Calculations on rhombohedral BaSrZnMoO<sub>6</sub> [R-3m] (2/2 SL) with PET-OMAD-S+D3(BJ) (machine-learned potential) yield an average volume per atom of 12.5 Å³/atom.